According to binary-encounter-Bethe (BEB) theory on Hartree-Fock orbitals with an ωB97M-V threshold, gaseous SbH2(tBu) (name: (tert-butyl)dihydridoantimony) (remark: this method missed its lab check) has a maximum total electron-impact ionization cross section of 16.0 Å². According to LAK on r2SCAN geometries, an In atom (bonded to 6 O; to 5 O without the defect; 3.38 Å from the defect) at an O vacancy with one H 3.6 Å away (charge -1; as H on metal; the missing O was bonded to 1 In and 2 Ga; the metals nearest to the vacant site are In at 1.5 Å, Ga at 1.7 Å, In at 2.5 Å, Ga at 3.0 Å and Ga at 3.3 Å) in indium gallium oxide (amorphous, 1 In per 2 Ga) (remark: such values missed their lab check, which had only other elements; a learned potential made the glass; metals trap two of the electrons, and in HSE06 such forms are almost never as stable as charge +1) has a ¹¹⁵In C_Q of 151 MHz.